V_O defect in amorphous InGaZnO₄ generated with a cooling rate of 270 K/ps, number of atoms: 168, sample index: 5 | DFT-r2SCAN (remark: a learned potential made the glass; not checked against measurements; corrected for the glass's own relaxation; a lower path may be missing) | long-range Em from the lowest-energy site in the +2 charge state 0.92 eV